Computed values

The reaction HfCl4 → HfCl3* + Cl* at a full inhibitor layer of 1-hexyne (bound by BuCCH → C6H9* + ½ H2; 6.3 per nm²), less one molecule per cell, on pristine Ru(0001) (1.57 nm² supercell) was studied in rev-vdW-DF2//r2SCAN+rVV10 (remark: not checked against measurements; from a constrained structure, not a true saddle; the top may be a constrained point on the way into the layer), where its ETS relative to the separated reactants equals 1.03 eV, its activation barrier relative to the adsorbed state equals 1.35 eV and its ΔETS = ETS(with inhibitor) − ETS(without inhibitor), best site on each surface equals 3.36 eV.
The reaction O-H* + AlMe2(OiPr) → O-AlMe2* + iPrOH (AlMe2(OiPr) = isopropoxodimethylaluminium) on a-Al2O3 with a surface OH coverage of 7.2 per nm² (1.11 nm² supercell) was studied in HSE06-D3(BJ)//r2SCAN+rVV10 (remark: r2SCAN+rVV10 missed its lab check on barriers; an unconfirmed saddle; one patch of a glass that a learned potential made; the slab has a lower form), where its ETS relative to the separated reactants equals -2.41 eV.